Simulation summary

| crystal | symmetry | system | functional | mean separation ⟨d⟩ between hafnium and its 6 closest neighbors [Å] |
|---|---|---|---|---|
| SnHfGeSiO8 | Cmm2 | superlattice period 1 + 1 | r2SCAN | 2.049 |